formula  symmetry  system  method  result
Cr3FeO6  R3  -3% isotropic strain within the (0001) plane  PBE  lattice constant a 4.815 Å; lattice constant c 14.30 Å; density 5.340 g/cm³; mean distance to the nearest neighbour 1.931 Å; shortest distance from Fe to its first shell of neighbours 1.947 Å; longest distance from Fe to its first shell of neighbours 2.134 Å
Mo2NbSe8Ta  -  freestanding sheet, in-plane uniaxial ε = +1.5%, ⊥ shortest lattice translation, other dimensions kept constant  PBE  work function 5.46 eV